With PET-OMAD-S (machine-learned potential), we obtain for InSc₂YN₄ (#139) a lowest Γ-point phonon frequency excluding acoustic modes (imaginary reported as negative) of 142.4 cm-1.
With PBE+U, we obtain for Tl2NiAlF7 (Imma) a formation energy from the elements of -2.8 eV atom⁻¹.